Crystal, Symmetry, Case, Method, Remark, Eigenvalue of the ¹³⁹La hyperfine interaction tensor with the smallest absolute value [MHz], Middle eigenvalue of the ¹³⁹La hyperfine interaction tensor (ordered by absolute value) [MHz], Principal ¹³⁹La hyperfine coupling of largest magnitude [MHz]
hexagonal lanthanum sesquioxide, P-3m1, "Zn-for-La substitution, charge +2, spin 3/2, about C3v symmetry, nucleus: La with 7 O at 2.34 to 2.76 Å, 2.75 Å from the atom with the most spin, mean of 3 alike", HSE06 hybrid DFT, "a lower, rearranged state exists; the ground state is unsure; the isotropic part lacks core polarization", -6.59, -8.21, -8.71
hafnium zirconate, Pc, "Y-for-Hf substitution adjacent to a La-for-Hf substitution, polar orthorhombic phase, Hf and Zr in alternate (001) planes, charge -1, spin 1/2, about C1 symmetry, nucleus: La with 8 O at 2.29 to 2.98 Å, part of the defect, 2.29 Å from the atom with the most spin", HSE06 hybrid DFT, this charge is never the stable one; the isotropic part lacks core polarization, 80.6, 81.4, 239